Q: What does B3LYP-D4/C-PCM with no outer waters give for aqueous [Zn(C6H5O7)(OH)(H2O)]²⁻ (distorted trigonal bipyramidal, singlet, ligand bound by 1 alcohol OH and 2 carboxyl O, protonated at coordinated alcohol O; ligand, in any protonation state: citrate)?
A: The d_min(Zn–O_carboxyl) is 2.027 Å, the longest Zn–O(carboxyl) bond length is 2.044 Å, the bond length from Zn to the ligand's alcohol OH is 2.188 Å, the r(Zn-OH) is 1.913 Å and the Zn–O(H2O) bond length is 2.198 Å.